## c-boron nitride, Cr atom occupying a B lattice site (Cr_B), charge 0, spin 3/2, about C2v symmetry, nucleus: B with 4 N at 1.53 to 1.58 Å, 2.66 Å from the atom with the most spin, mean of 4 alike
HSE06 results
remark: the sign means little, as η is near 1
nuclear quadrupole coupling constant of ¹¹B: -0.22 MHz
asymmetry of the EFG tensor: 0.92